Calculated properties

thermal ALD of Rh on Rh(111) using sequential pulses of CpRh(cod), NH3 and H2, doses: 10 Pa for 2 s then 100 Pa for 10 s then 100 Pa for 10 s, with 5 s purges, cod: 1,5-cyclooctadiene
functional: a mean-field microkinetic model on rev-vdW-DF2 (worse than guessing on published processes)
remark: this model missed its lab check; the model has no sink for the precursor's carbon, so any that stays limits growth; no growth of Rh, with solid C favoured; that may be false, as this functional puts deposition too far uphill
net areal density of Rh atoms added per cycle at 200 °C: 0.092 atoms/nm²